Simulation summary

Bi4 Sb3 Te1 [P$\bar{3}$m1, no. 164], (0001) surface plane by DFT (r2SCAN) (remark: on the Bi side of (0001), C nearest to Bi, O to Bi and Sb) => r2SCAN CO$_{2}$(g) dissociative chemisorption barrier 2.574 eV, r2SCAN activation energy for dissociation of adsorbed CO$_{2}$ 2.65 eV, transition-state (TS) energy for CO$_{2}$ splitting at the r2SCAN level 2.57 eV, r2SCAN energy of CO$_{2}$ fragments coadsorbed on neighboring sites 1.95 eV
Ga5 Ni1 Sc1 [P4/mmm, no. 123], (112) surface plane by DFT (r2SCAN) (remark: on (112), C next to Ga, O to Sc) => r2SCAN CO$_{2}$(g) dissociative chemisorption barrier 0.15 eV
Ba2MgCu2 [Immm], (011) surface by DFT (r2SCAN) (remark: on (011), with the saddle 2.07 eV below the gas) => r2SCAN CO$_{2}$(g) dissociative chemisorption barrier 0.00 eV
D022-TiGa$_{3}$, (112) surface plane by DFT (r2SCAN) (remark: on (112), C next to Ga, O to Ti) => r2SCAN CO$_{2}$(g) dissociative chemisorption barrier 0.059 eV, r2SCAN activation energy for dissociation of adsorbed CO$_{2}$ 0.53 eV, transition-state (TS) energy for CO$_{2}$ splitting at the r2SCAN level 0.06 eV, r2SCAN energy of CO$_{2}$ fragments coadsorbed on neighboring sites -0.07 eV
Ba3 Ge5 [Cmcm, no. 63], (111) surface plane by DFT (r2SCAN) (remark: on (111), with the saddle 0.49 eV below the gas) => r2SCAN CO$_{2}$(g) dissociative chemisorption barrier 0.00 eV
HfCuGe2 [P4/nmm], (112) surface by DFT (r2SCAN) (remark: on (112), with the saddle 0.27 eV below the gas) => r2SCAN CO$_{2}$(g) dissociative chemisorption barrier 0.00 eV
CuAu-ordered InGaSb$_{2}$, (112) surface plane by DFT (r2SCAN) (remark: on (112), C nearest to Sb, O to Ga and Sb) => r2SCAN CO$_{2}$(g) dissociative chemisorption barrier 1.888 eV